Simulation summary

* H₂S on the GaN(0001) surface with 3/4 ML OH and 1/4 ML H₂O on the top Ga atoms, associative (non-dissociative) adsorption at 0.95 nm⁻²: r2SCAN+rVV10 (remark: the slab has an unscreened polarization field; the surface is metastable, as it has a lower form) net QTAIM charge of the adsorbate 0.02 e, VL shift upon adsorption 0.37 eV
* the reaction CH2CCH* → CHCCH* + H* on Si-terminated TaSi2(10-12): rev-vdW-DF2 (remark: not checked against measurements; the surface itself rearranges) reaction energy for separately adsorbed reactants and products -0.12 eV
* gaseous Rh(C5Me5)(chd), chd: 1,3-cyclohexadiene: ωB97M-V//PBE0-D3(BJ) ground-spin-state multiplicity 1
* gas-phase dissociative electron attachment e⁻ + HfCpCl2 → HfCpCl⁻ + Cl: ωB97M-V//ωB97X-D3(BJ) (remark: not checked against measurements) thermochemical onset at 0 K 4.56 eV
* a-InZnO (In:Zn = 1:3), Zn atom (bonded to 4 O; 2.86 Å from the defect) at interstitial H (charge +1; as a hydroxyl; nearest metals Zn at 2.4 Å, Zn at 2.4 Å, Zn at 2.5 Å, Zn at 2.9 Å and Zn at 2.9 Å): HSE06 on r2SCAN geometries (remark: such values missed their lab check; a learned potential made the glass; the sign means little, as η is near 1) electric quadrupole interaction constant C_Q(⁶⁷Zn) -22.7 MHz
* elementary step cyclo[C(C(C)(CH))CHCHC(CH₂)CHCH]* + O* -> cyclo[C(C(C)₂)CHCHC(CH₂)CHCH]* + OH* on the Ru(0001) surface: r2SCAN+rVV10//rev-vdW-DF2 (remark: the same calculation in rev-vdW-DF2 missed its lab check) E_a relative to separately adsorbed reactants 1.70 eV
* reduced-density amorphous InGaZnO₄ (ρ = 4.75 g cm⁻³), Zn atom (bonded to 4 O; 2.93 Å from the defect) at interstitial H (charge -1; as H on metal; nearest metals Zn at 1.7 Å, In at 1.8 Å, Zn at 2.9 Å, In at 3.2 Å and Ga at 3.3 Å): HSE06 on r2SCAN geometries (remark: such values missed their lab check; a learned potential made the glass; usually not the lowest form at this charge) electric quadrupole interaction constant C_Q(⁶⁷Zn) 33.5 MHz
* gas-phase dissociation PH2(NMe2)⁺ → PH(NMe2)⁺ + H: ωB97M-V//ωB97X-D3(BJ) (remark: not checked against measurements) energy change on dissociation at 0 K 1.94 eV
* zinc-blende Si₀.₅Ge₀.₅, Auᵢ migration, an ordered alloy, path: the lowest for long-range travel, charge +1: DFT (r2SCAN) (remark: a rival form or path lies close; not checked against measurements) diffusion barrier at -1.5% volume change under isotropic (hydrostatic) strain 0.396 eV, diffusion barrier at +1.5% volume change under isotropic (hydrostatic) strain 0.445 eV, minimum hopping barrier among orientations at ε_biaxial = -2% in the (001) plane 0.363 eV, minimum hopping barrier among orientations at ε_biaxial = +2% in the (001) plane 0.446 eV, lowest migration barrier over all orientations with uniaxial stress along [110] giving -1% strain 0.401 eV, lowest migration barrier over all orientations with uniaxial stress along [110] giving +1% strain 0.421 eV
* Au₂Ca₂Pb [No. 127], DFT-r2SCAN optimised crystal structure: hybrid DFT (HSE06) ρ₀λ product along a (constant mean free path approximation) 19.6 ×10⁻¹⁶ Ω m², (ρ₀λ)_c, constant mean free path 11.8 ×10⁻¹⁶ Ω m², resistivity scaling figure of merit ρλ (constant-λ approximation, from orientation-averaged σ) 16.1 ×10⁻¹⁶ Ω m²
* the gas-phase dissociation BCl(OH) → BCl + OH: ωB97M-V//ωB97X-D3(BJ) (remark: not checked against measurements) D_0 4.53 eV
* CHOH on Mo(110) with 10.7 preadsorbed O atoms per nm², simulation cell of 1.12 nm² in the surface plane: rev-vdW-DF2 (remark: this method missed its lab check on clean surfaces; an adsorbed state may be short-lived; the layer has a lower arrangement that the search missed) ΔΔE_ads vs. clean surface (positive = weaker binding) 0.21 eV
* bare W(110) slab, pentakis(dimethylamido)tantalum adsorbed, lateral cell area: 1.13 nm²: RPBE//r2SCAN+rVV10 (remark: not checked against measurements; the adsorbed molecule has a nearly broken bond) molecular adsorption energy (negative if bound) 1.70 eV
* short-circuited Ag(111)/ZrO₂(001)/Ag(111) capacitor with a polar Pca2_1 film, 8 cation layers, mismatch taken up by straining the fcc Ag, abrupt interfaces, no domain walls, P = 0 taken at cubic fluorite: r2SCAN+rVV10 (remark: not checked against measurements) avg. out-of-plane polar cation–anion offset (bulk) 0.29 Å
* AlZr₃ [No. 221], Al-rich by 0.2 at.%: RPBE + dilute-defect thermodynamics (remark: the same calculation in r2SCAN missed its lab check on diffusion in compounds) Q_eff (E_f + E_m) for diffusion via Al vacancies at 300 °C 4.79 eV, Q_eff (E_f + E_m) for diffusion via Zr vacancies at 300 °C 2.76 eV, effective activation energy for diffusion via the Al antisite-vacancy pair at 300 °C (formation + migration) 2.63 eV, total effective activation energy Q for diffusion by Al_i at 300 °C, sum of interstitial formation and migration terms 3.19 eV, total effective activation energy Q for diffusion by Zr_i at 300 °C, sum of interstitial formation and migration terms 4.95 eV
* otherwise H-terminated Si(110), band of the Ge-H stretch of GeH3 bonded to Si (one mode per cell) at the reacting site after the step GeH4(g) → GeH3* + H* (at two bonded surface atoms (bare Si and bare Si)), lateral cell size 1.3 nm²: r2SCAN+rVV10 (remark: the product may have lower forms) harmonic frequency 2168 1/cm, fundamental frequency in the Morse oscillator model 2090 1/cm, vibrational wavenumber in the harmonic approximation with hydrogen exchanged for deuterium 1544 1/cm
* Cu(111) (clean surface), N atom (bonded to 2 H and C, and to Cu of the surface) of intact adsorbed MeNH2, 1.14 nm⁻² coverage: RPBE ΔSCF on r2SCAN+rVV10 geometries (remark: its lab check passed, but had no case like this) binding energy of the N 1s photoemission line (zero at the Fermi level, calibrated using one measured line) 399.89 eV
* anatase TiO₂ supercell of 8 formula units with 1 Ti replaced by Nd and 1 H added interstitially, most stable configuration found, fully relaxed cell, P1 symmetry, ideal anatase axes with a ≤ b: r2SCAN+rVV10 (remark: this method missed its lab check; the cell is polar, so this may be a frozen ferroelectric's response) frequency of the a-polarised soft phonon 102 1/cm, frequency of the b-polarised soft phonon 272 1/cm, soft phonon frequency for polarization along c 260 1/cm, soft-mode fraction of the ionic dielectric tensor component ε_ion,aa 0.39, Δε_soft/ε_ion along b 0.32, proportion of the ionic dielectric response along c arising from the soft phonon 0.20
* two-atom system of uncharged Sb and Au in free space, lowest-energy electronic solution found, classical scattering integral over the repulsive part of the pair potential, energy as E_CM: scalar-relativistic Hartree-Fock (remark: not checked against measurements) diffusion cross-section Q⁽¹⁾ at E = 100 eV 5.85 Å², diffusion cross-section Q⁽¹⁾ at E = 300 eV 3.88 Å², diffusion cross-section Q⁽¹⁾ at E = 1000 eV 2.24 Å², diffusion cross-section Q⁽¹⁾ at E = 3000 eV 1.26 Å²
* amorphous oxide with a metal composition of In:Ga:Zn = 1:3:2, O atom (bonded to 2 Ga and 1 Zn at 1.82 to 2.00 Å) (the higher in coupling of 2 such), defect-free quenched configuration #1: DFT (r2SCAN) (remark: such values missed their lab check; a learned potential made the glass) ¹⁷O quadrupolar coupling constant C_Q 5.68 MHz, EFG asymmetry parameter η 0.52
* reaction Rh(cod)(Cp)* + H* → Rh(cod)* + CpH* on Rh(211), cod: 1,5-cyclooctadiene: r2SCAN+rVV10//rev-vdW-DF2 (remark: the same calculation in rev-vdW-DF2 missed its lab check; the saddle is only one stage's, and another may be higher; a lower path, on which other bonds change too, may exist; DFT didn't follow the whole path; the slab's lower magnetic state isn't used) E_a relative to separately adsorbed reactants 0.98 eV
* HfO₂:Ce (Pca2₁, Ce on 6.25% of cation sites), biaxially strained (-3%) (111) film, single Hf₃₀Ce₂O₆₄ SQS, coherent polarization reversal, O-crossing path through Pbcm (cation planes traversed): DFT (r2SCAN) (remark: not checked against measurements) switching barrier E_b 148.0 meV per formula unit, end-point energy difference of the switching path (final minus initial) at fixed dopant arrangement 9.3 meV per formula unit, P_sp (half the switching charge along c) 68.5 μC cm⁻²
* anatase polymorph of TiO₂, (112)-oriented film under -0.5% biaxial strain, space group C2/c, axes of the ideal anatase cell with a ≤ b: DFT (PBEsol) (remark: not checked against measurements) cell length a 3.767 Å, b-axis lattice constant 3.767 Å, c 9.527 Å, V/Z 33.80 Å³, maximum deviation of the cell angles from 90° 0.5 deg
* AlN(10-10), with one NH2 on each top Al and one H on each top N, Cl atom (in ClMoO2; bonded to Mo) of the adsorbed product of the step N-H* + MoO2Cl2 → N-MoO2Cl* + HCl, coverage 1.08 per nm²: r2SCAN ΔSCF on r2SCAN+rVV10 geometries (remark: not checked against measurements; the product may have lower forms) ΔBE(Cl 2p3/2) vs. Cl bonded to Mo in MoO₂Cl₂(g) -3.96 eV, ΔBE_initial(Cl 2p3/2) vs. Cl bonded to Mo in MoO₂Cl₂(g) -2.79 eV, final-state contribution to the Cl 2p3/2 core-level shift relative to Cl bonded to Mo in gas-phase MoO₂Cl₂ -1.17 eV
* bare C54-phase TiSi₂(001), reaction Ru(tmm)(CO)3 → Ru(tmm)(CO)2* + CO* (Ru(tmm)(CO)3 = tricarbonyl(trimethylenemethane)ruthenium) at a full inhibitor layer of butylphosphonic acid (bound by BuPO3H2 → PC4H10O3* + H*; 3.8 per nm²), less one molecule per cell,, lateral cell area: 1.57 nm²: rev-vdW-DF2//r2SCAN+rVV10 (remark: not checked against measurements; a surface atom is drawn up, over an unknown barrier; the slab has a lower form) reaction energy to the adsorbed products, relative to the separated reactants 0.36 eV
* gas-phase dissociative electron attachment e⁻ + MoCp2(OMe) → MoCp(OMe)⁻ + Cp: ωB97M-V//ωB97X-D3(BJ) (remark: not checked against measurements) thermochemical onset at 0 K 2.82 eV
* amorphous In-Ga-Zn oxide (In:Ga:Zn = 5:1:6), Zn atom (bonded to 4 O; 3.18 Å from the defect) at an O vacancy holding two H (charge +2; as one H on metal and a hydroxyl; the missing O was bonded to 3 In; nearest metals In at 2.0 Å, In at 2.3 Å, In at 2.6 Å, In at 2.9 Å and In at 3.3 Å): DFT (r2SCAN) (remark: such values missed their lab check; a learned potential made the glass) electric quadrupole interaction constant C_Q(⁶⁷Zn) -10.2 MHz, EFG asymmetry parameter η 0.36
* the aqueous cleavage of the B-O bond of [B(OH)F2-OSiH3]⁻ (a cluster model of borosilicate glass) by F⁻, 3 further explicit waters, etchant at 1 mol/L, dissociative path: DLPNO-CCSD(T)/CBS//B3LYP-D4 plus ωB97M-V/SMD solvation (remark: this method missed its lab check; continuum solvation is poor at so high a charge) Gibbs energy of activation at 25 °C taken as the largest increase from the reactants or any preceding minimum 133.8 kJ mol⁻¹, log₁₀(k_TST/s⁻¹) per bond (25 °C, [etchant] = 1 M) -10.6
* InP(110) slab, initially bare, with Cl surface coverage of 10.9 atoms per square nanometre, removal of one surface atom as PCl3(g), lateral cell area of 1.47 nm²: rev-vdW-DF2//r2SCAN+rVV10 (remark: not checked against measurements; a rebuilt layer, which a real surface needn't reach; an upper bound) removal energy of the most easily removed site found, with surface species providing any ligands 2.20 eV
* ZrO₂ in the tetragonal P42/nmc structure with Ca replacing 3.12% of the cations, charge-balanced by vacancies on 1.56% of the O sites, lattice-matched to the polar phase's (111) plane under 0% biaxial strain, own minimum-energy orientation, cation disorder from a single Zr₃₁CaO₆₃ SQS: DFT (LDA) (remark: the same calculation in r2SCAN+rVV10 missed its lab check) tr(ε^S)/3 (static, relative) 39.9, strain-clamped static relative permittivity normal to the film, c axis at about 55° to the normal 38.0, lowest principal low-frequency permittivity at constant strain, electronic plus ionic 21.4, intermediate principal value of the clamped static dielectric tensor 48.9, largest principal static ε_r at constant strain 49.4
* O-vacancy complex with 2 N in place of 2 neighboring O, near the interface between amorphous HfO₂ and the amorphous In₂O₃ beneath it, 0.6 Å into the a-In₂O₃ from interface 1: hybrid DFT (HSE06) (remark: one site in one model; one charge is only metastable; the glass itself may hold the carrier; includes a wider rearrangement of the stack; this method missed its lab check) (+1/0) charge transition level above the VBM of amorphous In₂O₃ 2.67 eV
* N₂O on F-terminated wurtzite ZnO(101̄0), 11.9 F per nm², associative (non-dissociative) adsorption at 0.75 nm⁻²: r2SCAN+rVV10 (remark: not checked against measurements; the surface is metastable, as it has a lower form) adsorption energy E_ads (negative = exothermic) -0.37 eV